Formula	Space group	System	Method	Result
PtRu₃	Pm-3m, no. 221	-	PET-OMat-S (machine-learned potential)	volume 14.2 Å^3/atom
PbTiBa₂O₆	P4mm, no. 99	neutral Ti self-interstitial, 30-atom cell	r2SCAN meta-GGA	largest displacement magnitude among host-lattice atoms 2.892 Å